crystal  symmetry  theory  remark  energy of mixing from ZnGeN2 and CdGeN2 in the Pna21 structure [meV/atom]
ordered Zn0.5Cd0.5GeN2  No. 7  vdW-DF-C09  doubtful: it includes the strain energy of another functional's geometry  15.26